First-principles data

| Formula | Symmetry | Case | Theory | Remark | Result |
|---|---|---|---|---|---|
| Cd6S5Se | C222 | P substituting for S (site 2 of 3), 1 in 10 | hybrid DFT (HSE06) | - | calculated largest Eg near the Fermi energy 1.262 eV; calculated HOMO-LUMO energy gap ΔEHL 0.000 eV |
| rhombohedral GaLaPd₂ | R-3m | (11-20) surface, t_film = 6.6 Å | DFT (PBEsol) | - | calculated bandgap 0.00 eV |
| trigonal Al₆CuNiPt₂ | P3m1 | Ge_Al (next to 3 Cu and 3 Pt), 1 in every 24 substituted | optB88-vdW | - | DOS within ~0.4 eV of EF 0.215 states/eV per atom |
| orthorhombic Bi₃PSc₄ | Cmmm | - | DFT (r2SCAN) | - | DOS within ~0.4 eV of EF 0.228 states/eV per atom |
| Pd3In | Pm-3m | Ge substituting for In, 1 in 8 | optPBE-vdW | - | substitution energy E_sub 0.34 eV |
| tetragonal Cu₃ScY₂ | P4/mmm | (101) surface, t_film = 15.9 Å | hybrid DFT (HSE06) | doubtful: it includes the strain energy of another functional's geometry | surface formation energy 1.47 J m⁻² |
| hexagonal AgAlCo₂ | P-6m2 | (11-20) surface, t_film = 6.7 Å | hybrid DFT (HSE06) | doubtful: it includes the strain energy of another functional's geometry | surface formation energy 1.26 J m⁻² |
| Fe2Si | P-3m1 | Cd substituting for Si, 1 in 12 | DFT (PBEsol) | - | unit-cell edge length a 3.911 Å; unit cell dimension c 4.810 Å; mean dopant–neighbour distance over the 8 closest atoms 2.517 Å; change in cell volume per atom 2.163 % |